{"compound": "ordered In0.25Ga0.75TlSe2", "space_group": "P3m1, trigonal", "system": "+1% biaxial strain in the (0001) plane, other dimensions held", "method": "r²SCAN+D3(BJ)", "energy difference ΔE with respect to the unstrained lattice [meV/atom]": 1.447, "mean in-plane normal stress in the tension-positive convention [GPa]": 0.871}
{"compound": "Sc4RuNi2Zn", "space_group": "R-3m", "method": "MACE-MPA-0 (machine-learned potential)", "formation energy [eV/atom]": -0.50}
{"compound": "Y3Al3Ta2O14", "space_group": "C2, monoclinic", "method": "DFT-r2SCAN", "formation energy [eV/atom]": -3.39}
{"compound": "ScTi2AsO6", "space_group": "R3, rhombohedral", "method": "DFT-r2SCAN", "formation energy [eV/atom]": -2.73}
{"compound": "Sb2Te3", "space_group": "R-3c, rhombohedral", "method": "MACE-MPA-0 (machine-learned potential)", "remark": "without LO-TO splitting", "ω_max(Γ) [cm⁻¹]": 139, "measured": "Sb2Te3 (rhombohedral): highest zone-centre phonon = 165 cm⁻¹ (A1g mode)"}
{"compound": "Ti3Mo5", "space_group": "P4/mmm, tetragonal", "system": "-1.2% biaxial strain in the (110) plane", "method": "DFT-r2SCAN", "ε_⊥ (normal to the (110) plane) [%]": 1.473}
{"compound": "NbWSi2C4", "space_group": "P3m1, trigonal", "method": "WC", "density of electronic states g(E) within roughly 0.2 eV on either side of the Fermi level [states/eV per atom]": 0.361}
{"compound": "RuMo4Ni", "space_group": "P3m1, trigonal", "system": "at 5 GPa", "method": "DFT-PBEsol", "density of electronic states g(E) within roughly 0.2 eV on either side of the Fermi level [states/eV per atom]": 0.943}
{"compound": "CO2", "space_group": "P42/mnm", "method": "HSE06+D3", "m_e* [mₑ]": 0.71}
{"compound": "AgGaO2", "space_group": "Pna2_1, orthorhombic", "system": "-1% biaxial strain in the (100) plane", "method": "DFT-HSE06", "computed band gap [eV]": 1.85, "measured": "unstrained AgGaO2 (β, Pna21): band gap = 2.1 eV"}
{"compound": "orthorhombic tridymite (SiO2)", "space_group": "C2221", "system": "+5.4% shear strain between [001] and [100]", "method": "DFT-HSE06", "nearest-neighbor distance averaged over all atoms [Å]": 1.606, "shortest bond length from O to its first coordination sphere [Å]": 1.603, "longest O–neighbour distance in the first coordination sphere [Å]": 1.611}
{"compound": "RhMn3Ag2", "space_group": "Amm2", "method": "DFT-PBEsol", "remark": "not the ground state", "volume [Å³ per atom]": 14.9}
{"compound": "Sr2CaBi2", "space_group": "Cmc2_1, orthorhombic", "system": "+1% biaxial strain in the (001) plane", "method": "DFT-PBEsol", "lattice parameter a [Å]": 5.174, "unit-cell parameter b [Å]": 19.17, "unit cell dimension c [Å]": 7.407, "density [g/cm^3]": 5.726, "nearest-neighbor distance averaged over all atoms [Å]": 3.247, "shortest bond length from Bi to its first coordination sphere [Å]": 3.060}
{"compound": "Sc5HfN5", "space_group": "C2/m, monoclinic", "system": "at 3 GPa", "method": "DFT-r2SCAN", "volume [Å³ per atom]": 12.3}
{"compound": "double perovskite Ba2YSbO6", "space_group": "Fm-3m, cubic", "system": "+2.25% shear strain between [110] and [001]", "method": "DFT-HSE06", "remark": "doubtful", "direction-averaged hole mass m_h (harmonic mean) [mₑ]": 1.326}
{"compound": "Mg6Te5Se", "space_group": "C2/m, monoclinic", "method": "DFT-PBEsol", "shear modulus (VRH average) [GPa]": 34.32, "aggregate Young's modulus Y (VRH) [GPa]": 84.40, "Voigt-Reuss-Hill Poisson ratio ν_VRH": 0.230, "longitudinal sound speed in the polycrystalline material [km/s]": 4.509, "v_t (polycrystal) [km/s]": 2.671}